Calculated properties

When a Si DB (back bonds: 2 Ge, 1 O) near the HfO₂/SiO₂/Si₀.₇₅Ge₀.₂₅(001) interface (Si₀.₇₅Ge₀.₂₅ pseudomorphic to Si) (0.4 Å into the Si0.75Ge0.25 from interface 4, the lower (001) face of Si0.75Ge0.25 against SiO2, total charge +1, reaction: Si-H + H on an anion → bare Si + H2) is calculated with r²SCAN + transition-state theory with a kT/h prefactor (remark: one path at one site in one model; the reactants have a lower arrangement; the same calculation in HSE06 missed its lab check), the log10 of the zero-point-corrected forward rate per second (at 125 °C) is 6.1 and the log10 of the zero-point-corrected forward rate per second (at 400 °C) is 9.1.
When a Si dangling bond (backed by two Si and one O) near the interface of Al2O3 on Si(001) (0.6 Å into the Si from interface 1, the upper (001) face of Si against Al2O3, total charge 0, reaction: Si-H + H2O → Si-OH + H2) is calculated with RPBE + transition-state theory with a kT/h prefactor (remark: one path at one site in one model; not checked against measurements), the log10 of the zero-point-corrected forward rate per second (at 125 °C) is -1.5, the log10 of the zero-point-corrected forward rate per second (at 400 °C) is 4.6, the log10 of the zero-point-corrected reverse rate per second (at 125 °C) is -3.0 and the log10 of the zero-point-corrected reverse rate per second (at 400 °C) is 3.8.
We ran HISS + transition-state theory with a kT/h prefactor on an O₂Si≡Si• centre near the SiO₂/Si(110) interface (1.4 Å into the amorphous SiO2 from interface 1, total charge 0, reaction: Si• + HCl → Si-Cl + H) (remark: one path at one site in one model; not checked against measurements) and found that its log10 of the zero-point-corrected forward rate per second (at 125 °C) is 4.5, its log10 of the zero-point-corrected forward rate per second (at 400 °C) is 8.2, its log10 of the zero-point-corrected reverse rate per second (at 125 °C) is 0.9 and its log10 of the zero-point-corrected reverse rate per second (at 400 °C) is 6.1.
We ran r²SCAN + transition-state theory with a kT/h prefactor on an O dangling bond (backed by one Si) near the interface of SiO2 on the polar faces of 4H-SiC (3.3 Å into the amorphous SiO2 from interface 1, the Si face, (0001), of 4H-SiC against SiO2, total charge 0, reaction: O-H + H′2 → O-H′ + HH′) (remark: one path at one site in one model; the same calculation in HSE06 missed its lab check) and found that its log10 of the zero-point-corrected forward rate per second (at 125 °C) is -27.0, its log10 of the zero-point-corrected forward rate per second (at 400 °C) is -10.5, its log10 of the zero-point-corrected reverse rate per second (at 125 °C) is -27.6 and its log10 of the zero-point-corrected reverse rate per second (at 400 °C) is -10.8.
We ran RPBE + transition-state theory with a kT/h prefactor on V_O near the interfaces of a HfO₂/SiO₂ bilayer on Si(001) (0.3 Å into the Si from interface 1, the upper (001) face of Si against SiO2, total charge 0, reaction: among the atoms of Si-Si + HCl, a step that breaks Si-Si, Hf-Cl and O-H and forms Si-H, Si-Cl and Si-H) (remark: one path at one site in one model; a more direct path may be much lower; an end point may not be fully relaxed; more than one step, with one saddle converged; not checked against measurements) and found that its log10 of the zero-point-corrected forward rate per second (at 125 °C) is -7.7 and its log10 of the zero-point-corrected forward rate per second (at 400 °C) is 1.0.
When regular Zn-O bond near the a-SiO₂/a-InGaZnO₄ interface (0.6 Å into the amorphous SiO2 from interface 1, total charge 0, reaction: Zn-O + H2 → Zn-H + H-O) is calculated with r²SCAN+rVV10 + transition-state theory with a kT/h prefactor (remark: one path at one site in one model; not checked against measurements), the log10 of the zero-point-corrected forward rate per second (at 125 °C) is -18.9, the log10 of the zero-point-corrected forward rate per second (at 400 °C) is -5.7, the log10 of the zero-point-corrected reverse rate per second (at 125 °C) is 9.9 and the log10 of the zero-point-corrected reverse rate per second (at 400 °C) is 11.4.
We ran HSE06 + transition-state theory with a kT/h prefactor on a regular Al-O bond near the interface of Al2O3 on cation-terminated In0.5Ga0.5As(001) (1.3 Å into the amorphous Al2O3 from interface 1, the upper cation-terminated (001) face of In0.5Ga0.5As against Al2O3, total charge 0, reaction: among the atoms of Al-O + H2, a step that breaks Ga-O, O-Al, O-Al and H-H and forms Ga-H, In-O and O-H) (remark: one path at one site in one model; a more direct path may be much lower; the start differs between HSE06 and r2SCAN; not checked against measurements) and found that its log10 of the zero-point-corrected forward rate per second (at 125 °C) is -15.2 and its log10 of the zero-point-corrected forward rate per second (at 400 °C) is -3.5.
We ran HSE06 + transition-state theory with a kT/h prefactor on an O vacancy near the interface of amorphous HfO2 on amorphous Al2O3 (0.9 Å into the amorphous Al2O3 from interface 1, total charge +1, reaction: H in the O vacancy → the vacancy + H on a nearby anion) (remark: one path at one site in one model; not checked against measurements) and found that its log10 of the zero-point-corrected forward rate per second (at 125 °C) is -25.0 and its log10 of the zero-point-corrected forward rate per second (at 400 °C) is -9.3.
We ran r²SCAN+rVV10 + transition-state theory with a kT/h prefactor on a missing oxygen atom near the interface of o-Hf₀.₅Zr₀.₅O₂(100) on a-SiO₂ (1.8 Å into the orthorhombic Hf0.5Zr0.5O2 from interface 1, total charge 0, reaction: the O vacancy + H2 → 2 H on its cations) (remark: one path at one site in one model; not checked against measurements) and found that its log10 of the zero-point-corrected forward rate per second (at 125 °C) is 8.0, its log10 of the zero-point-corrected forward rate per second (at 400 °C) is 10.2, its log10 of the zero-point-corrected reverse rate per second (at 125 °C) is -6.2 and its log10 of the zero-point-corrected reverse rate per second (at 400 °C) is 1.8.
We ran r²SCAN + transition-state theory with a kT/h prefactor on oxygen vacancy near the a-HfO₂/a-InGaZn₄O₇ interface (6.6 Å into the amorphous InGaZn4O7 from interface 2, total charge 0, reaction: the O vacancy + H2 → 2 H on its cations) (remark: one path at one site in one model; not checked against measurements) and found that its log10 of the zero-point-corrected forward rate per second (at 125 °C) is 4.5, its log10 of the zero-point-corrected forward rate per second (at 400 °C) is 8.1, its log10 of the zero-point-corrected reverse rate per second (at 125 °C) is -2.1 and its log10 of the zero-point-corrected reverse rate per second (at 400 °C) is 4.3.
We ran r²SCAN + transition-state theory with a kT/h prefactor on a Si dangling bond (backed by two Si and one Ge, a centre of the Pb family) near the interface of SiO₂ on Si₀.₇₅Ge₀.₂₅(001) with the in-plane lattice parameter of the Si₀.₇₅Ge₀.₂₅ fixed to that of Si (0.9 Å into the Si0.75Ge0.25 from interface 1, total charge +1, reaction: Si-H + H on an anion → bare Si + H2) (remark: one path at one site in one model; the reactants have a lower arrangement; a lower spin state wasn't relaxed; the same calculation in HSE06 missed its lab check) and found that its log10 of the zero-point-corrected forward rate per second (at 125 °C) is 7.7 and its log10 of the zero-point-corrected forward rate per second (at 400 °C) is 10.1.
When oxygen vacancy near the a-ZrO₂/a-Al₂O₃ interface (0.6 Å into the amorphous ZrO2 from interface 1, total charge +1, reaction: H in the O vacancy → the vacancy + H on a nearby anion) is calculated with r²SCAN + transition-state theory with a kT/h prefactor (remark: one path at one site in one model; not checked against measurements), the log10 of the zero-point-corrected forward rate per second (at 125 °C) is -20.0, the log10 of the zero-point-corrected forward rate per second (at 400 °C) is -6.3, the log10 of the zero-point-corrected reverse rate per second (at 125 °C) is 7.5 and the log10 of the zero-point-corrected reverse rate per second (at 400 °C) is 10.0.
When an O vacancy near the interface of amorphous Al2O3 on amorphous In3GaZn2O8 (2.2 Å into the amorphous Al2O3 from interface 1, total charge +2, reaction: H in the O vacancy + H on a nearby anion → the vacancy + H2) is calculated with r²SCAN + transition-state theory with a kT/h prefactor (remark: one path at one site in one model; the reactants have a lower arrangement; not checked against measurements), the log10 of the zero-point-corrected forward rate per second (at 125 °C) is 3.8 and the log10 of the zero-point-corrected forward rate per second (at 400 °C) is 7.7.
When an N vacancy near the Si₃N₄/polar-GaN interfaces (3.4 Å into the amorphous Si3N4 from interface 1, the Ga face, (0001), of GaN against Si3N4, total charge +2, reaction: H in the N vacancy → the vacancy + H on a nearby anion) is calculated with HSE06 + transition-state theory with a kT/h prefactor (remark: one path at one site in one model; the reactants have a lower arrangement; not checked against measurements), the log10 of the zero-point-corrected forward rate per second (at 125 °C) is -5.6 and the log10 of the zero-point-corrected forward rate per second (at 400 °C) is 2.2.
When a Ge dangling bond (backed by three Ge) near the interface of GeO2 on Ge(001) (0.9 Å into the Ge from interface 1, total charge 0, reaction: Ge• + HF → Ge-F + H) is calculated with HISS + transition-state theory with a kT/h prefactor (remark: one path at one site in one model; a route with other bond changes is lower; more than one step, with one saddle converged; not checked against measurements), the log10 of the zero-point-corrected forward rate per second (at 125 °C) is -6.5 and the log10 of the zero-point-corrected forward rate per second (at 400 °C) is 1.6.
When an As dangling bond (backed by two Ga) near the interface of Al2O3 on As-terminated GaAs(001) (0.7 Å into the GaAs from interface 1, the upper As-terminated (001) face of GaAs against Al2O3, total charge 0, reaction: among the atoms of As• + HF, a step that breaks As-As, O-Al and F-H and forms As-H, As-As and Al-F) is calculated with HSE06 + transition-state theory with a kT/h prefactor (remark: one path at one site in one model; a more direct path may be much lower; an end point may not be fully relaxed; may include a change elsewhere in the stack; not checked against measurements), the log10 of the zero-point-corrected forward rate per second (at 125 °C) is 9.3 and the log10 of the zero-point-corrected forward rate per second (at 400 °C) is 11.0.
When an N dangling bond (backed by two Si) near the interface of Si3N4 on Si(001) (0.0 Å into the Si from interface 2, total charge +1, reaction: among the atoms of N-H + H in a bond of the channel, a step that breaks Si-H and Si-H and forms Si-Si and N-H) is calculated with HSE06 + transition-state theory with a kT/h prefactor (remark: one path at one site in one model; a more direct path may be much lower; the reactants have a lower arrangement; this method missed its lab check), the log10 of the zero-point-corrected forward rate per second (at 125 °C) is 7.3 and the log10 of the zero-point-corrected forward rate per second (at 400 °C) is 9.8.
When regular Ga-O bond near the a-Al₂O₃/a-InGa₃Zn₂O₈ interface (0.9 Å into the amorphous InGa3Zn2O8 from interface 2, total charge 0, reaction: Ga-O + H2 → Ga-H + H-O) is calculated with HSE06 + transition-state theory with a kT/h prefactor (remark: one path at one site in one model; not checked against measurements), the log10 of the zero-point-corrected forward rate per second (at 125 °C) is 1.0, the log10 of the zero-point-corrected forward rate per second (at 400 °C) is 6.1, the log10 of the zero-point-corrected reverse rate per second (at 125 °C) is 8.9 and the log10 of the zero-point-corrected reverse rate per second (at 400 °C) is 10.8.